Computed values

- monoclinic Fe2 O11 Zn8 in P2: r²SCAN+U D$_{calc}$ 5.48 g/cc, signed distance to the hull of all other phases (positive above) 115 meV atom⁻¹
- orthorhombic Co1 N4 V1 Y2 in Pmmm: DFT (r2SCAN) D$_{calc}$ 6.06 g/cc, signed distance to the hull of all other phases (positive above) 170 meV atom⁻¹, atomisation energy per atom 5.76 eV/atom, Fermi-level density of states 0.32 per eV per atom
- Fe2Pd2Pt in I4/mmm: DFT (r2SCAN) D$_{calc}$ 12.28 g/cc, signed distance to the hull of all other phases (positive above) 2 meV atom⁻¹, atomisation energy per atom 4.86 eV/atom, Fermi-level density of states 0.58 per eV per atom
- triclinic Bi1 Ga5 Ge2 in P1: DFT (r2SCAN) D$_{calc}$ 6.12 g/cc, signed distance to the hull of all other phases (positive above) 112 meV atom⁻¹, atomisation energy per atom 2.92 eV/atom, Fermi-level density of states 0.04 per eV per atom
- tetragonal Cu1 Mg1 Pd1 in P4mm: DFT (r2SCAN) D$_{calc}$ 7.53 g/cc, signed distance to the hull of all other phases (positive above) 21 meV atom⁻¹, atomisation energy per atom 3.69 eV/atom, Fermi-level density of states 0.25 per eV per atom
- monoclinic Mo2 Se5 Sn1 in P2$_{1}$/c: r²SCAN+rVV10 D$_{calc}$ 6.44 g/cc, signed distance to the hull of all other phases (positive above) 20 meV atom⁻¹, atomisation energy per atom 4.29 eV/atom
- orthorhombic Cu2 La1 Ni1 in Pmma: r²SCAN+rVV10 D$_{calc}$ 8.01 g/cc, signed distance to the hull of all other phases (positive above) 18 meV atom⁻¹, atomisation energy per atom 4.53 eV/atom, Fermi-level density of states 0.60 per eV per atom
- SrNi(SeO4)2 in R-3: r²SCAN+U D$_{calc}$ 4.72 g/cc, signed distance to the hull of all other phases (positive above) 48 meV atom⁻¹
- trigonal Ca2 Cu2 Te3 in P$\bar{3}$m1: DFT (r2SCAN) D$_{calc}$ 5.23 g/cc, signed distance to the hull of all other phases (positive above) 93 meV atom⁻¹, atomisation energy per atom 3.72 eV/atom
- orthorhombic Ca3 P4 Y2 in Cmcm: DFT (r2SCAN) D$_{calc}$ 3.06 g/cc, atomisation energy per atom 4.63 eV/atom
- rhombohedral In1 Mg3 N3 in R3m: DFT (r2SCAN) D$_{calc}$ 4.05 g/cc, signed distance to the hull of all other phases (positive above) 51 meV atom⁻¹, atomisation energy per atom 3.76 eV/atom
- trigonal Br1 F2 Hg1 in P$\bar{3}$m1: DFT (r2SCAN) D$_{calc}$ 6.58 g/cc, atomisation energy per atom 2.03 eV/atom, Fermi-level density of states 0.23 per eV per atom
- GeN in P21/m: DFT (r2SCAN) D$_{calc}$ 5.34 g/cc, signed distance to the hull of all other phases (positive above) 77 meV atom⁻¹, atomisation energy per atom 4.40 eV/atom, Fermi-level density of states 0.05 per eV per atom
- La3Nb2Ge2 in P4/mmm: DFT (r2SCAN) D$_{calc}$ 6.81 g/cc, signed distance to the hull of all other phases (positive above) 133 meV atom⁻¹, atomisation energy per atom 5.15 eV/atom, Fermi-level density of states 0.60 per eV per atom
- monoclinic As1 S3 Sb1 in P2$_{1}$/c: r²SCAN+rVV10 D$_{calc}$ 3.88 g/cc, signed distance to the hull of all other phases (positive above) 24 meV atom⁻¹, atomisation energy per atom 3.24 eV/atom [experimental value: density = 3.98 g/cm³ (getchellite, synthetic, X-ray density)]
- orthorhombic Fe4 Ge3 Sn1 Y2 in Amm2: DFT (r2SCAN) D$_{calc}$ 6.90 g/cc, atomisation energy per atom 4.57 eV/atom, Fermi-level density of states 0.456 per eV per atom
- In2MoO6 in P212121: DFT (r2SCAN) D$_{calc}$ 6.33 g/cc, signed distance to the hull of all other phases (positive above) 63 meV atom⁻¹, atomisation energy per atom 4.96 eV/atom
- Be7Ni8Cr14Sn2O40 in Pm: DFT (r2SCAN) D$_{calc}$ 5.14 g/cc, atomisation energy per atom 5.41 eV/atom
- trigonal N20 Ti9 Y11 in P3, non-spin-polarized: DFT (r2SCAN) D$_{calc}$ 5.49 g/cc, atomisation energy per atom 6.41 eV/atom, Fermi-level density of states 0.233 per eV per atom
- monoclinic Al1 Cr1 N5 Sc3 in Cm: DFT (r2SCAN) D$_{calc}$ 4.43 g/cc, signed distance to the hull of all other phases (positive above) 37 meV atom⁻¹, atomisation energy per atom 6.09 eV/atom, Fermi-level density of states 0.05 per eV per atom
- tetragonal Ag2 Cs12 S5 in I4/mmm: DFT (r2SCAN) D$_{calc}$ 3.85 g/cc, signed distance to the hull of all other phases (positive above) 37 meV atom⁻¹, atomisation energy per atom 2.44 eV/atom
- Pt3C in C2/m: DFT (r2SCAN) D$_{calc}$ 18.10 g/cc, signed distance to the hull of all other phases (positive above) 91 meV atom⁻¹, atomisation energy per atom 6.07 eV/atom, Fermi-level density of states 0.77 per eV per atom
- L12 Mn$_{3}$Sb: DFT (r2SCAN) D$_{calc}$ 7.28 g/cc, signed distance to the hull of all other phases (positive above) 60 meV atom⁻¹, atomisation energy per atom 3.13 eV/atom, Fermi-level density of states 0.76 per eV per atom
- Rh4Zn3Si in R-3m: DFT (r2SCAN) D$_{calc}$ 10.14 g/cc, atomisation energy per atom 4.51 eV/atom, Fermi-level density of states 0.275 per eV per atom